We ran r²SCAN+rVV10 on the (10-10) Ni2Cu7 surface (P-31m) (11.2 Å film) and found that its surface energy γ is 2.44 J m-2.
We ran HISS on the (11-20) Cs2SnHgBr6 surface (R-3) (12.0 Å film) (remark: doubtful: it includes the strain energy of another functional's geometry) and found that its surface energy γ is 0.06 J m-2.
We ran HSE06 hybrid DFT on the (100) K3F2Br surface (Immm) (12.8 Å film) and found that its surface energy γ is 0.27 J m-2.
We ran HSEsol on the (11-20) ordered V2In0.5Ga0.5C surface (P-6m2) (5.9 Å film) (remark: doubtful: it includes the strain energy of another functional's geometry) and found that its surface energy γ is 2.71 J m-2.
When the (10-10) Rb2LiTiCl6 surface (P-3m1) (18.1 Å film) is calculated with HSE12s, the surface energy γ is 0.09 J m-2.
We ran DFT (PBEsol) on the (110) NbAu4Ag surface (P4/mmm) (6.1 Å film) and found that its surface energy γ is 1.48 J m-2.
We ran DFT (PBEsol) on the (11-20) V4SnC2Se surface (P-6m2) (4.6 Å film) and found that its surface energy γ is 2.09 J m-2.
When the (101) surface of TiNb2Mo3 (P4/mmm) (12.0 Å film) is calculated with DFT (PBEsol), the surface energy γ is 3.02 J m-2.
When the (100) ordered In0.6Al0.4P surface (C2) (13.5 Å film) is calculated with r2SCAN meta-GGA, the surface energy γ is 1.61 J m-2.
When the (10-11) Sn4SbP2 surface (R-3m) (7.0 Å film) is calculated with SevenNet-0 (machine-learned potential), the surface energy γ is 0.20 J m-2.
When the (101) Ta2Rh2In surface (I4/mmm) (9.3 Å film) is calculated with PET-OMat-S (machine-learned potential), the surface energy γ is 2.11 J m-2.
When the (110) surface of NpCl4 (I41/amd) (17.4 Å film) is calculated with r2SCAN meta-GGA (remark: doubtful: the cell isn't fully relaxed), the surface energy γ is -0.05 J m-2.
We ran r2SCAN meta-GGA on the (100) surface of SrPdZnGa2 (I-4m2) (6.6 Å film) and found that its surface energy γ is 0.94 J m-2.
We ran r²SCAN-L on the (0001) RhPd3As8 surface (R-3) (6.9 Å film) (remark: doubtful: it includes the strain energy of another functional's geometry) and found that its surface energy γ is 1.21 J m-2.
When the (110) surface of Sc2Cu2Sn (Cmmm) (7.9 Å film) is calculated with HISS (remark: doubtful: it includes the strain energy of another functional's geometry), the surface energy γ is 1.52 J m-2.
When the (001) surface of Sc4FeTe (C2/c) (5.1 Å film) is calculated with r2SCAN meta-GGA, the surface energy γ is 1.14 J m-2.
When the (11-20) AgCu3 surface (R-3m) (4.0 Å film) is calculated with r²SCAN+D3(BJ)-ATM (remark: doubtful: it includes the strain energy of another functional's geometry), the surface energy γ is 1.66 J m-2.
When the (11-20) CsAgTeCl6 surface (P312) (6.9 Å film) is calculated with DFT (PBEsol), the surface energy γ is 0.13 J m-2.
When the (001) surface of Rh2Sn (Pnma) (16.0 Å film) is calculated with SOGGA (remark: doubtful: it includes the strain energy of another functional's geometry), the surface energy γ is 1.96 J m-2.
When the (001) BaPtAl2 surface (Cmcm) (3.7 Å film) is calculated with r2SCAN meta-GGA, the surface energy γ is 1.07 J m-2.
We ran r2SCAN meta-GGA on the (110) surface of NiCuZnAl (P4mm) (6.1 Å film) and found that its surface energy γ is 1.53 J m-2.
We ran DFT (PBEsol) on the (100) WRhPtNi surface (I-4m2) (7.6 Å film) and found that its surface energy γ is 3.06 J m-2.
When the (100) surface of LaBS3 (P21/m) (10.0 Å film) is calculated with LAK (remark: doubtful: it includes the strain energy of another functional's geometry), the surface energy γ is 0.28 J m-2.
When the (001) Pd8AuSn2 surface (Immm) (12.0 Å film) is calculated with HSE06 hybrid DFT (remark: doubtful: it includes the strain energy of another functional's geometry), the surface energy γ is 1.44 J m-2.